We ran rev-vdW-DF2 on the reaction CH3C(O)2CHC(CH)O* + O* → CH3C(O)2CHC(C)O* + OH* on Ru(10-11) and found that its d$_{TS}$(C-H), breaking bond is 1.34 Å, its H···O distance in the TS geometry (bond making) is 1.33 Å, its abs(ν$_{imag}$) at the TS, rigid slab is 1593 1/cm, its net QTAIM charge on the adsorbate in the transition state is -2.49 e and its ZPE correction to E$_a$,fwd is -0.12 eV.

When c-[C(CHCH$_3$)CHCHCHCH]* + O* → c-[C(CHCH$_2$)CHCHCHCH]* + OH* on Rh(211) is calculated with rev-vdW-DF2, the d$_{TS}$(C-H), breaking bond is 1.35 Å, the H···O distance in the TS geometry (bond making) is 1.38 Å, the abs(ν$_{imag}$) at the TS, rigid slab is 1566 1/cm, the net QTAIM charge on the adsorbate in the transition state is -0.83 e and the ZPE correction to E$_a$,fwd is -0.15 eV.

We ran rev-vdW-DF2 on the reaction cyclo[C(CH2CH3)CHCH(O)CHCHCH]* + O* → cyclo[C(CHCH3)CHCH(O)CHCHCH]* + OH* on Mo(111) and found that its d$_{TS}$(C-H), breaking bond is 1.48 Å, its H···O distance in the TS geometry (bond making) is 1.25 Å, its abs(ν$_{imag}$) at the TS, rigid slab is 1419 1/cm, its net QTAIM charge on the adsorbate in the transition state is -2.47 e and its ZPE correction to E$_a$,fwd is -0.10 eV.

When the dissociation of adsorbed CCHCH$_2$CCCHCHC into adsorbed CCHCHCCCH$_2$CC and H on Ir(211) is calculated with rev-vdW-DF2, the d$_{TS}$(C-H), breaking bond is 1.46 Å, the abs(ν$_{imag}$) at the TS, rigid slab is 773 1/cm, the net QTAIM charge on the adsorbate in the transition state is -0.85 e and the ZPE correction to E$_a$,fwd is -0.15 eV.